Within harmonic transition-state theory on RPBE//rev-vdW-DF2, the reaction MoH2(Cp)* → MoH2* + (Cp)* on Si-terminated Mo3Si(110) is found to have a base-10 logarithm of the forward reaction rate constant in s⁻¹ at 200 °C of -12.6, a base-10 logarithm of the forward reaction rate constant in s⁻¹ at 300 °C of -8.1, a base-10 logarithm of the forward reaction rate constant in s⁻¹ at 400 °C of -5.0 and a log10 of the site-normalized backward rate constant in s⁻¹ at unit coverages, 300 °C of 6.6.

Within RPBE, Al on an interfacial Si site (coincidence interface, Si-terminated CoSi2(111) / Ru(0001)) (areal solute density 1/0.86 nm⁻², commensurate 7:13 surface cells, θ = 5.2°, ε(Ru) = 2%, 2%) (remark: the same calculation in r2SCAN missed its lab check; an idealized interface, with no sites tried inside the Ru; the conductor would break within itself first) is found to have an effect of solute on work of separation, per solute atom, Rice-Wang (positive = cohesion-enhancing, negative = embrittling), CoSi2-side fracture surface carrying the solute of 0.24 eV.

Within r²SCAN, N at the coincidence interface of Ru(0001) with N-terminated WC-type TaN(0001) (one solute atom per 1.01 nm², matched at 16:13 surface cells, rotated by 13.9°, TaN strained by 2.2% and 2.2%) (remark: not checked against measurements; an idealized interface, with no sites tried inside the TaN; the fracture surfaces are metastable) is found to have an E_seg^FS, interstitial solute from bulk Ru to the Ru fracture surface (negative = bound) of -3.09 eV.

Within r2SCAN+rVV10, the 8-cation-layer free-standing (100) slab of NaCl-type GaN (Fm-3m) (bare surfaces) (remark: not checked against measurements) is found to have a surface stress along the 2.98 Å cell edge (tensile positive) of 4.14 N/m, a surface stress component perpendicular to the 2.98 Å axis (positive in tension) of 4.14 N/m and an absolute off-diagonal component of the surface stress tensor, with one axis along the 2.98 Å cell edge of 0.00 N/m.

F_O in amorphous In-Ga-Zn-O (In:Ga:Zn = 4:2:3) (original O-site coordination: Ga, Zn and In at 1.80, 1.89 and 2.14 Å, respectively) was studied in r²SCAN (remark: a learned potential made the glass; not checked against measurements; one site in one model), where its energy of the oxygen vacancy filling reaction with half a molecule of F2 (defect charge 0 unfilled and +1 filled, Fermi level at the conduction band minimum, negative if favoured) equals -4.43 eV and its energy of the oxygen vacancy filling reaction with half a molecule of F2 (defect charge +2 unfilled and +1 filled, Fermi level at the conduction band minimum, negative if favoured) equals -3.94 eV.

Within r2SCAN+rVV10 on rescaled rev-vdW-DF2 geometries, Hf substituting for one Si atom at a depth of 2.5 Å in Si-terminated tetragonal MoSi2(112) (remark: the same calculation in rev-vdW-DF2 missed its lab check on pure metals) is found to have an E_f(Hf_Si) with respect to solid Hf and Si of 0.90 eV and a segregation energy relative to the equivalent site 4.4 Å below the surface (negative if this site is favored) of -0.24 eV.

An O atom (bonded to 1 In, 1 Ga and 2 Zn at 1.89 to 2.21 Å) in In-Ga-Zn oxide (amorphous, 2:1:2 metal atomic ratio) (no defects, quench #2) was studied in HSE06 on r2SCAN geometries (remark: such values missed their lab check; a learned potential made the glass), where its C_Q(¹⁷O) equals 2.16 MHz.

cubic aluminum (Al) (space group Fm-3m) (under (111)[-1-12] shear, all other stress components relaxed) was studied in RPBE (remark: the same calculation in r2SCAN missed its lab check; in r2SCAN an instability sets in before the peak), where its ideal shear strength (first maximum of the true stress) equals 4.66 GPa.